Computed values

Compound	Symmetry	Case	Theory	Remark	Result
Si(111), with one H on each top Si atom, after 5.2 exchanges per nm² of H for Br	-	one impact of a neutral 25 eV Ar atom, incident along the normal, on a line that passes 0.73 Å from Br 2.2 Å above the top and 0.72 Å from Si at the top, slab at 0 K	r²SCAN+rVV10 on r²SCAN geometries	not checked against measurements; one trajectory, not a mean	total-energy difference, final state (relaxed slab, departed species at rest) minus initial state (undisturbed slab, free projectile) 4.43 eV
polar orthorhombic (Pca21) Hf0.5Zr0.5O2 with Mg on 3.12% of the cation sites and compensating vacancies on 1.56% of the O sites	-	(001) film at +1% biaxial strain, one quasi-random Zr16Hf15MgO63 cell, lowest unconstrained path found for polarization reversal in 32 formula units	r²SCAN+rVV10	the saddle is unconfirmed	transition-state volume per cation 34.34 Å³; calculated electronic band gap (at the transition state) 4.2 eV
bare (110) face of RuAl	-	Mg atom (bonded to 2 C, and to 2 Ru and 2 Al of the surface) of intact adsorbed MgCp2, adsorbate coverage of 1.00 per nm²	RPBE ΔSCF on r²SCAN+rVV10 geometries	its lab check passed, but had no case like this; partly dissociated, with a bond stretched by over 18%; its calibration, in a metal, may not carry over; at best metastable, as a reacted form is lower	EB(Mg 2p3/2) (EF = 0, calibrated to one experimental line) 49.86 eV
amorphous In-Zn oxide (In:Zn = 1:5)	-	Zn atom (bonded to 4 O; 3.42 Å from the defect) at interstitial H (charge -1; as H on metal; nearest metals Zn at 1.7 Å, In at 1.9 Å, In at 2.8 Å, Zn at 2.8 Å and Zn at 2.9 Å)	DFT-r2SCAN	not checked against measurements; a learned potential made the glass; usually not the lowest form at this charge; without the cell's charged background, about 0.2 eV higher per unit of positive charge; with the core hole its sign may differ	initial-state ΔBE(Zn 1s) vs. the Zn mean in the defect-free film -0.41 eV; change in the atom's initial-state Zn 1s binding energy on introducing the defect 0.00 eV
bixbyite In2O3	Ia-3	Hf on In's site next to interstitial O, charge 0, spin 1/2, on the In site with 6 O at a mean 2.19 Å, about C1 symmetry, nucleus: In with 6 O at 2.13 to 2.27 Å, 3.11 Å from the atom with the most spin	DD-PBE0 on HSE06 geometries	this charge is never the stable one; the isotropic part lacks core polarization	isotropic part of the ¹¹⁵In hyperfine interaction -45.6 MHz; anisotropic ¹¹⁵In hyperfine interaction constant b (A∥ = a + 2b) -1.26 MHz
hydroxylated (-111) surface of monoclinic ZrO2 with 4.5 bridging OH groups per nm²	-	O atom (bonded to C and Al, and to Zr of the surface) of intact adsorbed AlMe2(OiPr), adsorbate coverage of 0.75 per nm²	PBEsol ΔSCF on r²SCAN+rVV10 geometries	not checked against measurements; a bond of the surface opens	O 1s binding energy shift relative to O bonded to C and Al in gas-phase AlMe2(OiPr) -0.65 eV
α-cristobalite SiO2(101) with 4.9 single silanols per nm²	-	C atom (bonded to 3 H and Ga; one of 2 alike) of intact adsorbed GaMe2Cl, coverage 0.61 per nm²	r²SCAN+rVV10	-	bonded C–H distance 1.09 Å; bonded C–Ga distance 1.94 Å; perpendicular height above the outermost heavy atom of the adsorbate-free substrate 2.7 Å
NH2/NH-terminated β-Si3N4(0001) (6.0 and 6.0 nm⁻², respectively)	-	reaction N-Zr(C5H5)(NMe2)2* + N2H4 → N-Zr(C5H5)(NMe2)(NHNH2)* + HNMe2 (co-reactant's ligand exchange; following N-H* + ZrCp(NMe2)3 → N-Zr(C5H5)(NMe2)2* + HNMe2; the grafted Zr is bonded to one NH of the surface), computational cell spanning 1.50 nm^2	transition-state theory on HSE06-D3(BJ)//r²SCAN+rVV10 with a ωB97M-V cluster correction	r2SCAN+rVV10 missed its lab check on barriers	lg(k/s⁻¹) for passage over the barrier from the adsorbed state at 300 °C 4.6; lg(k/s⁻¹) for passage over the barrier from the adsorbed state at 400 °C 5.7
In-Ga-O in the amorphous phase (In:Ga at. ratio 1:2)	-	O atom (bonded to 2 In and 1 Ga; 2.47 Å from the defect) at an O vacancy (charge 0; the missing O was bonded to 3 In and 1 Ga; nearest metals In at 1.7 Å, Ga at 2.1 Å, In at 2.3 Å, In at 2.4 Å and Ga at 3.0 Å)	DFT-r2SCAN	such values missed their lab check; a learned potential made the glass	¹⁷O NMR quadrupolar coupling parameter C_Q 6.42 MHz; EFG tensor asymmetry 0.46
In-Ga-O in the amorphous phase (In:Ga at. ratio 1:5)	-	O atom (bonded to 1 In and 2 Ga at 1.82 to 2.13 Å), no defects, quench #4	DFT-r2SCAN	such values missed their lab check; a learned potential made the glass	¹⁷O NMR quadrupolar coupling parameter C_Q 4.99 MHz; EFG tensor asymmetry 0.84
periclase (magnesium oxide)	-	B substitutional on Mg (BMg), total spin moment of 0 μB in the +1 charge state and 1 μB in the 0 charge state	DFT-r2SCAN	-	ΔQ in the one-dimensional configuration coordinate diagram (+1/0) 1.48 amu^½ Å; largest shift in atomic position between the relaxed +1 and 0 charge states 0.22 Å
NbSi2	P6222	Ta migration by the vacancy mechanism, on Nb's site, paired with a vacancy of Nb	RPBE on r²SCAN geometries	not checked against measurements; an upper bound; activation energies built on it missed their lab check	3D migration barrier 4.75 eV; highest saddle-point energy for solute jumps, relative to the most stable solute–vacancy pair 4.68 eV
clean α-Al2O3(0001)	-	N atom (bonded to C and Ta) of intact adsorbed Ta(NtBu)(NEt2)3, adsorbate coverage of 0.73 per nm²	HSE06 ΔSCF on r²SCAN+rVV10 geometries	its lab check passed, but had no case like this; partly dissociated, with a bond stretched by over 18%	N 1s core-level binding energy (CLBE, from the surface's pre-adsorption vacuum level, aligned to one measured peak) 402.32 eV
amorphous multicomponent oxide with In, Ga and Zn cations in a mole ratio of 5:1:6	-	O atom (neighbours In at 2.16 Å (which has 5 O), In at 2.16 Å (5 O), In at 2.26 Å (5 O), In at 2.27 Å (6 O); 2.71 Å from the defect) at an O vacancy (charge +2; the missing O was bonded to 3 In; nearest metals In at 2.1 Å, In at 2.3 Å, In at 2.4 Å, In at 3.0 Å and In at 3.2 Å), 1 eV smearing, energy calibration from the experimental ZnO peak position	r²SCAN with a full core hole	not checked against measurements; a learned potential made the glass	O K-edge absorption cross section at the 1st of 2 peaks 0.84 Mb; absolute height of the 2nd of 2 peaks in the oxygen K-edge absorption spectrum 1.06 Mb
amorphous Na2Si2O5	-	one H2O molecule, at one cell's lowest site, centred 1.42 Å from the nearest atom of the undisturbed glass, closest contact H to O 1.56 Å, at rest	r²SCAN+rVV10	a learned potential made the glass; bonds of the glass change; for the intact gas, which may also react with the glass	largest harmonic wavenumber of the guest species with the host immobilized 3130 cm-1; 2nd highest harmonic frequency of the guest (host atoms fixed) 2630 cm-1; 3rd highest harmonic frequency of the guest (host atoms fixed) 1650 cm-1; guest harm. vib. freq. (4th highest, glass fixed) 1090 cm-1; guest harm. vib. freq. (5th highest, glass fixed) 1000 cm-1; guest harm. vib. freq. (6th highest, glass fixed) 810 cm-1
a-InGaZnO4 (cooling rate 3 K/ps)	-	O atom (bonded to 1 In, 1 Ga and 1 Zn; 3.33 Å from the defect) at an O vacancy with one H 3.6 Å away (charge -1; as H on metal; the missing O was bonded to 2 In and 1 Zn; the metals nearest to the vacant site are Zn at 1.4 Å, Ga at 1.5 Å, In at 2.4 Å, Zn at 2.9 Å and Zn at 3.5 Å)	LAK on r²SCAN geometries	such values missed their lab check; a learned potential made the glass; metals trap two of the electrons, and in HSE06 such forms are almost never as stable as charge +1	¹⁷O NMR quadrupolar coupling parameter C_Q 4.76 MHz
α-PdCl2(110) slab	-	reaction PdBr* + Cl* → Pd vacancy + PdClBr(g) at a top Pd atom (originally bonded to 4 Cl), in-plane supercell area: 1.55 nm2	RPBE//r²SCAN+rVV10	not checked against measurements; another spin state is close in energy	energy required for desorption of the etch product 2.31 eV
CH3CH(CH3)OH* → CH3CH(CH3)O* + H* step on the (111) facet of Rh precovered with 1.3 hfac per nm²	-	1.57 nm² cell, hfac: hexafluoroacetylacetonate	RPBE//rev-vdW-DF2	the barrier may be too high, as the path starts above the reactants' lowest state; the clean surface's cell may differ in width	transition-state destabilisation relative to the clean surface, both energies referenced to the gas (positive = less stable) 0.02 eV
4H-silicon carbide	-	Al substitutional on Si paired with C on the Si site (AlSi–CSi), most favourable atomic arrangement for each defect charge	DFT-HSE06	not checked against measurements	CTL (0/-1) referenced to the valence band edge, cell volume changed hydrostatically by -1.5% 0.441 eV; CTL (0/-1) referenced to the valence band edge, cell volume changed hydrostatically by +1.5% 0.442 eV; ε(0/-1) − E_VBM at -2% biaxial (001) strain 0.415 eV; ε(0/-1) − E_VBM at +2% biaxial (001) strain 0.336 eV; ε(0/-1) − E_VBM for the lowest-energy orientation under [100] uniaxial stress at -1% strain 0.413 eV; ε(0/-1) − E_VBM for the lowest-energy orientation under [100] uniaxial stress at +1% strain 0.403 eV
Al3InAs4	P-43m	Mo substitutional on Al (MoAl), ordered alloy	DD-RSH-CAM	-	maximum stable charge state 1 e
second activated complex formed as HF splits the germanium–oxygen bond of Ge(OH)3-OGe(OH)3 (a cluster mimicking GeO2) in aqueous solution	-	2 further explicit waters, etchant at 1 mol/L, associative path; at this point: H transfer	ωB97M-V/SMD//B3LYP-D4	-	Wiberg bond order between the central Ge and the leaving O 0.47; intrinsic atomic orbital partial charge on the central germanium atom 1.77 e; leaving-oxygen IAO charge -0.87 e
vacant Si site near the boundary between SiO2 and a Si(111) substrate	-	8.0 Å into Si from interface 1, 4-fold Si-coordinated site	TASK	one site in one model; a metastable level in HSE06; a nearby site is lower; a lower state of another sort isn't counted; the same calculation in HSE06 missed its lab check	E(0/-1) − EV, with EV of Si 0.76 eV; E(-1/-2) − EV, with EV of Si 0.73 eV
gaseous Sr(O2CH)	-	name: (formato)strontium	G0W0@ωB97X-D3(BJ)//ωB97X-D3(BJ)	not checked against measurements	EB of occupied level 7 (numbered from the HOMO, degenerate levels grouped) 19.7 eV; EB of occupied level 8 (numbered from the HOMO, degenerate levels grouped) 30.0 eV; EB of occupied level 9 (numbered from the HOMO, degenerate levels grouped) 32.9 eV
the aqueous cleavage of the Ge-Ge bond of Ge(OH)3-GeH3 (a cluster model of germanium) by OH⁻ with N(CH3)4⁺	-	3 further explicit waters, etchant at 1 mol/L, its parts already together, associative path	ωB97M-V/SMD//B3LYP-D4	this method missed its lab check; ωB97M-V's barriers for Ge and SiGe are far above those from measured etch rates	ΔG‡ at 25 °C (maximum rise in G from the reactants or any prior minimum) 69.2 kJ/mol; log10 of the per-bond transition state theory rate in s⁻¹ at 25 °C with 1 M preformed etchant complex 0.7
N dangling bond backed by three Ga, with the N replaced by Se, near the SiO2/polar Al0.25Ga0.75N interfaces	-	d = 1.1 Å into Al0.25Ga0.75N, interface 2: N-polar Al0.25Ga0.75N(000-1)/SiO2	DFT-HSE06	one site in one model	total spin magnetic moment (q = 0) 0.00 μ_B; nearest-neighbour distance of the Se atom (Se–Ga), q = 0 2.279 Å; intrinsic atomic orbital charge, Se atom, q = 0 -0.01 e
excess hydrogen atom in a-Ru72B28	-	single cell, highest saddle point on the lowest-barrier percolation path, Ru neighbors at 1.67, 1.69 and 1.75 Å, no ZPE correction	RPBE on rescaled r²SCAN geometries	the same calculation in r2SCAN missed its lab check on diffusion barriers; for H in metallic glasses such barriers are mostly above the measured ones; a learned potential made the glass	permeation activation energy EP per atom with respect to H2 gas 0.81 eV; activation energy for diffusion 0.53 eV
diffusion of the Si self-interstitial along the coincidence interface of Si-terminated NiSi2(111) with N-terminated TiN(111)	-	matched at 7:12 surface cells, rotated by 10.9°, TiN strained by -2.8% and -2.8%	DFT-PBEsol	the same calculation in r2SCAN missed its lab check; an idealized interface; the defect's lowest form includes an antisite, and might come apart	defect segregation energy with respect to bulk NiSi2 (negative = bound) -4.06 eV
Al substituting for the Si of a Si dangling bond with three N back-bonds near the interface of Si3N4 on the polar faces of GaN	-	1.0 Å inside the a-Si3N4 layer, measured from interface 2 with the N-face (000-1) of GaN	HISS	one site in one model; shallow levels aren't counted	charge state stable throughout the band gap of GaN 0.00 e
otherwise H-covered diamond(110)	-	reaction C2H2(g) → C2H2* (addition to dangling bonds; one C atom bonds to the bare site) at a bare C atom, a neighbouring C bears H, 1.07 nm² cell	HSE06-D3(BJ)//r²SCAN+rVV10	not checked against measurements	E_ads before reaction (negative = bound) -0.25 eV; reaction energy relative to the separated reactants -0.56 eV
single Ga adatom on clean InP(110)	-	-	r²SCAN+rVV10	this method missed its lab check on barriers	lowest-barrier direction's hop activation energy 0.169 eV; activation energy for adatom hopping in the second easiest direction 0.424 eV
added Fe atom in a-InGaZnO4	-	charge: +3, configurational average over supercells	DD-PBE0 on r²SCAN geometries	not checked against measurements; a learned potential made the glass	effective migration barrier over 10 Å, measured from the lowest site 2.65 eV
In-Zn-O in the amorphous phase (In:Zn at. ratio 1:3)	-	Zn atom (bonded to 4 O; 2.32 Å from the defect) at interstitial H (charge +1; as a hydroxyl; nearest metals Zn at 2.3 Å, Zn at 2.4 Å, In at 2.7 Å, Zn at 2.9 Å and Zn at 3.2 Å)	DFT-r2SCAN	not checked against measurements; a learned potential made the glass; includes a lasting rearrangement of the glass; without the cell's charged background, about 0.2 eV higher per unit of positive charge; with the core hole its sign may differ	initial-state ΔBE(Zn 1s) vs. the Zn mean in the defect-free film 0.19 eV; change in the atom's initial-state Zn 1s binding energy on introducing the defect 0.03 eV